Calculated properties

Formula	System	Method	Remark	pre-reactive complex energy relative to the separated reactants (free molecule and empty glass) [eV]
hydrogenated amorphous silicon carbonitride (SiCN:H) with 39% H (modelled as Si36N22C28H54)	reaction Si-N + HF → Si-F + H-N of one molecule with one Si-N bond, at one 1.77 Å bond picked as typical, with the attacked Si bonded to 1 N and 3 C, and the leaving N to 3 Si at angles of 113° and 119° to the bond	PBE0-D3(BJ) on r²SCAN+rVV10 geometries	not checked against measurements; the glass is a bond-switching model	-0.52